{"formula": "monoclinic TiZrS₄Br₄", "sg": "C2, #5", "xc": "r²SCAN+D3(BJ)-ATM", "ΔEf [eV/atom]": -1.40}
{"formula": "hexagonal PdBaAs", "sg": "P6̄m2, #187", "xc": "r²SCAN+rVV10", "ΔEf [eV/atom]": -1.07}
{"formula": "cubic AuSr₂Sb", "sg": "Fm3̄m, #225", "xc": "PBEsol", "ΔEf [eV/atom]": -0.91}
{"formula": "cubic Cu₂YMg", "sg": "Fm3̄m, #225", "xc": "TM", "ΔEf [eV/atom]": -0.12}